Calculated properties

HSE06 (partly with r2SCAN force constants) + T-matrix and Boltzmann transport gives Ag on Ga's site in ZnInGaO4 (space group R3m) (ordered model, neutral, 1e20 defects/cm³) (remark: the same calculation in r2SCAN missed its lab check; the real, disordered material conducts heat much less well) an avg. phonon-defect relaxation rate 1/τ_def (f = 0.5 THz) of 0.021 ns⁻¹, an avg. phonon-defect relaxation rate 1/τ_def (f = 1 THz) of 0.34 ns⁻¹, an avg. phonon-defect relaxation rate 1/τ_def (f = 1.5 THz) of 2.3 ns⁻¹, an avg. phonon-defect relaxation rate 1/τ_def (f = 2 THz) of 22 ns⁻¹, an avg. phonon-defect relaxation rate 1/τ_def (f = 3 THz) of 59 ns⁻¹ and an avg. phonon-defect relaxation rate 1/τ_def (f = 4 THz) of 60 ns⁻¹.
HSE06 (partly with r2SCAN force constants) + T-matrix and Boltzmann transport predicts that interstitial Ru in diamond cubic Si (space group Fd-3m) (neutral, 2 unpaired electrons, 1e20 defects/cm³) (remark: the same calculation in r2SCAN missed its lab check; leaves out scattering by the defect's spin or reorientation; from a small supercell, whose images affect the defect strongly) has an avg. phonon-defect relaxation rate 1/τ_def (f = 1 THz) of 0.42 ns⁻¹, an avg. phonon-defect relaxation rate 1/τ_def (f = 1.5 THz) of 2.9 ns⁻¹, an avg. phonon-defect relaxation rate 1/τ_def (f = 2 THz) of 16 ns⁻¹, an avg. phonon-defect relaxation rate 1/τ_def (f = 3 THz) of 280 ns⁻¹, an avg. phonon-defect relaxation rate 1/τ_def (f = 4 THz) of 120 ns⁻¹ and an avg. phonon-defect relaxation rate 1/τ_def (f = 6 THz) of 77 ns⁻¹.